According to r²SCAN, LiPt₂Cu₂ (R-3m) has a magnetization M of 0.00 μB/atom.
According to r²SCAN, AgHg₂AsCl₂ (I-42d) has a magnetization M of 0.00 μB/atom.